Simulation summary

uncovered (0001) face of cobalt, surface Co atom (bonded to 9 Co, and to I of the adsorbate; 0.1 Å above the adsorbate-free surface's top heavy atom; one of 2 alike) beside intact adsorbed EtI, θ = 1.19 nm⁻²
functional: r2SCAN+rVV10
remark: at best metastable, as a reacted form is lower
length of the shortest cobalt–cobalt bond: 2.44 Å
longest Co–Co bond length: 2.52 Å
Co–I bond length to the adsorbate: 2.62 Å